formula	symmetry	functional	lowest optical phonon at the zone centre (negative if imaginary) [cm⁻¹]
SrBePH	P3m1	MACE-MPA-0 (machine-learned potential)	176.5
W2IrCo	P4/mmm	HSEsol	120.1